Simulation summary

We ran r²SCAN on HSE06 geometries on an Al substitutional on Hf in monoclinic HfO2 (charge +1, spin 1, about C1 symmetry, nucleus: O with 3 Hf at 2.05 to 2.15 Å, 4.65 Å from the atom with the most spin) (remark: a lower, rearranged state exists; in a test radical the isotropic part was over 25% off the all-electron value) and found that its isotropic ¹⁷O hyperfine coupling a is -8.86 MHz and its axial ¹⁷O hyperfine coupling b (A∥ = a + 2b) is -8.68 MHz. We ran PBEsol on HSE06 geometries on a Fe substitutional on Si in alpha-quartz SiO2 (charge 0, spin 2, about C2 symmetry, nucleus: O with 1 Si at 1.62 Å and 1 Fe at 1.76 Å, 1.76 Å from the atom with the most spin, mean of 2 alike) and found that its isotropic ¹⁷O hyperfine coupling a is -15.1 MHz, its axial ¹⁷O hyperfine coupling b (A∥ = a + 2b) is -3.70 MHz, its quadrupole coupling eQVzz/h of ¹⁷O is -4.09 MHz and its net spin on the atom (in its Voronoi cell) is 0.194 electrons.